Calculated properties

Calculations on an O atom (bonded to 1 In, 2 Ga and 1 Zn; to 1 In and 2 Ga without the defect; 3.40 Å from the defect) at an O vacancy holding one H (charge +1; as H on metal; the missing O was bonded to 1 Ga and 2 Zn; nearest metals Zn at 2.1 Å, Ga at 2.2 Å, Zn at 2.5 Å, Zn at 3.3 Å and Ga at 3.8 Å) in low-density a-InGaZnO4 (ρ = 5.53 g/cm³) with HSE06 on r2SCAN geometries (remark: such values missed their lab check; a learned potential made the glass; includes a lasting rearrangement of the glass) yield a quadrupole coupling C_Q of ¹⁷O of -2.62 MHz.